Calculated properties

| compound | symmetry | functional | harmonic average of the effective mass of holes over crystal directions [mₑ] |
|---|---|---|---|
| B3NP2 | P3m1 | WC | 0.312 |